Calculated properties

Within DFT (PBEsol), β-mercury(II) sulfide(110) (thickness t = 6.2 Å) is found to have a mean distance to the closest neighbouring atom of 2.487 Å, a height difference between the highest and lowest nuclei in the film of 4.451 Å and a separation of the closest pair of atoms of 2.459 Å.

Within MS2, a (111) surface slab of gold (Au) (about 7 Å thick, with iron in place of the outermost gold) is found to have a net magnetic moment μ of 2.19 μB/atom.

Within DFT (PBEsol), HfZrCN(112̄0) [#160] (thickness t = 4.9 Å) is found to have a WF of 3.43 eV.

The (100) surface of SnGeSi [C2/m] (6.2 Å film, hydrogen-capped) was studied in DFT (PBEsol), where its electron affinity equals 3.69 eV.